Computed values

crystal; symmetry; theory; lightness in the CIE L*a*b* color space; CIELAB a* (+ red, − green); b* coordinate in CIELAB colour space; metric chroma C*_ab
MnFeAl2; Pmmm; DFT-r2SCAN; 75; 1; -1; 2
Pd6ZnAl5; Immm; DFT-r2SCAN; 84; 8; 53; 54
Ta2WRh; P4/mmm; DFT-r2SCAN; 85; -1; 4; 4
Co4Ni; I4/m; DFT-r2SCAN; 82; 3; 2; 4
ScNiRuAl; F-43m; DFT-r2SCAN; 72; 2; 4; 4
Sr2ZnBi2; Ibam; r2SCAN+rVV10; 72; 1; -3; 3
YNb2Ga2; I4/mmm; DFT-r2SCAN; 75; -3; -5; 6
La3GeN; P4/mbm; r2SCAN+rVV10; 72; -2; 0.00; 2
MgHf2Au2; P4/mbm; DFT-r2SCAN; 79; 4; 2; 5
Hf4CuSi3; Pmm2; DFT-r2SCAN; 75; 1; 3; 3
TiIr2; Cmmm; DFT-r2SCAN; 81; 0.00; -2; 2
Pd2HfIn; P4/mmm; DFT-r2SCAN; 76; 3; 12; 13
Rh5Zn6; Immm; DFT-r2SCAN; 80; -1; 5; 5
CaPd5In2; I4/mmm; DFT-r2SCAN; 79; 2; 7; 7
Heusler ScPd2Sn; -; DFT-r2SCAN; 71; 10; 11; 15
Sc4Ru2RhSn; R-3m; DFT-r2SCAN; 70; 4; 2; 5
BaPd3P2; C2/m; DFT-r2SCAN; 72; 5; 5; 6
Sr4Au3Ge; Pmm2; DFT-r2SCAN; 70; 6; 6; 9
YNiAs2; P4/nmm; DFT-r2SCAN; 76; 3; 7; 8
YCuAu; P-6m2; DFT-r2SCAN; 86; -3; 31; 31
YMgIn; P-62m; DFT-r2SCAN; 82; -4; 5; 6
Au4InSnBi2; Imma; DFT-r2SCAN; 92; 0.00; -1; 1
IrCu4Zn3; Immm; DFT-r2SCAN; 82; -1; 3; 3
Sc6Se5; C2/m; DFT-r2SCAN; 78; -2; 20; 20